formula, space group, theory, remark, n_i(300 K) [cm⁻³], n_i(600 K) [cm⁻³], n_i(900 K) [cm⁻³]
Cu2HgGeTe2S2, Fmm2, HSE06 with spin–orbit coupling, -, 2.2e+15, 3.7e+17, 3.2e+18
WNiP2, "P63/mmc, no. 194", r2SCAN with spin–orbit coupling, "The undoped crystal's own electrons and holes change the coefficient by 10 μV/K or more up to 10²¹ per cm³ at 300 K, up to 10²¹ at 600 K and up to 10²¹ at 900 K, and the second set's often at heavier doping and lower temperature too. Those values, of which some even have their sign reversed, hang on the overlap, and on giving electrons and holes the same relaxation time. r2SCAN can close a real gap. HSE06 gives these bands no gap", 1.8e+21, 1.9e+21, 2e+21